free-standing (010) slab of polar orthorhombic (Pca21) Hf0.5Zr0.5O2 with 2 cation layers, polarization along the c axis, alternating Hf/Zr layers, bare surfaces by r²SCAN+rVV10 (remark: not checked against measurements; the film left that phase as it relaxed, and what it became depends on the search) → d_1,2 (cation layers numbered from the surface, mean of both surfaces) 2.170 Å